Compound  Symmetry  Functional  Total magnetic moment per atom [μ_B/atom]
Li₂Sr₂MnN₄  Cc  r2SCAN meta-GGA  0.11
CsBe₂F₅  P4₁32  r2SCAN0  0.00
Cs₂Te₅  Cmcm  r2SCAN+rVV10  0.00
SrFe₂O₄  P6₃22  r2SCAN+U  0.00
TlAg4CuSe3  Aem2  r2SCAN meta-GGA  0.00
RbSiH₃  P2₁/m  r2SCAN meta-GGA  0.00
CuSnF₇  I4mm  r2SCAN meta-GGA  0.00
NZP-type NaZr₂(AsO₄)₃  -  r2SCAN meta-GGA  0.00
GdFe₂Co₄Si₂  P4/mmm  r2SCAN meta-GGA  0.47
GeF₂  P2₁3  r2SCAN+rVV10  0.00
Ba₂AgO₃Br  Cmcm  r2SCAN meta-GGA  0.00
Ta₃VOs₂B₃  Pmma  DFT (PBE)  0.00
IrSi₃P₃  Cm  DFT (PBE)  0.00
Li₆NI₂Br  I4/m  r2SCAN meta-GGA  0.00
CsAgBr2  P4/nmm  HSE06 hybrid DFT  0.00
Ag₄NiPd₃F₁₂  R3  r2SCAN+U  0.00
CsPF₆  R3̄m  DFT (PBE)  0.00
Li7N2Br  Cmmm  r2SCAN+rVV10  0.00
Mg₂ZnN₂  Cc  HSE06 hybrid DFT  0.00
Sr₂Ag₂ZrS₅  C2/m  r2SCAN meta-GGA  0.00
Li₂Sr₂W₃O₁₂  R32  HSE06 hybrid DFT  0.00
CsLuSnS₄  P2₁/m  r2SCAN+rVV10  0.00
K₂MnBr₆  I4/m  r2SCAN meta-GGA  0.00
Cs4BiBr3  C2/m  r2SCAN+rVV10  0.00
B₂O₃  Cm  HSE06 hybrid DFT  0.00
Cs₂PtP₂  C2/m  r2SCAN meta-GGA  0.00
YMg₃NiSi₂  P4/nmm  DFT (PBE)  0.00
NaPbBiTe₃  Cm  r2SCAN meta-GGA  0.00
BaCuInSeS₂  Cmcm  r2SCAN+rVV10  0.00
MgMnSi  P4/nmm  r2SCAN+rVV10  0.00
Fe₃Co₅  P4̄m2  r2SCAN+rVV10  2.24
GdB2C2  P4/mbm  r2SCAN meta-GGA  0.00